Crystal  Space group  System  Functional  Remark  Substitution energy E_sub [eV]
tetragonal Sr2AlO3H  I4mm  Ga_Al, site fraction 1/9  DFT (LDA)  doubtful: it includes the strain energy of another functional's geometry  3.20
RbAcIn2Br6  R3  Tl substituting for In (site 1 of 2), 1 in 6  PET-OMat-S (machine-learned potential)  -  -0.43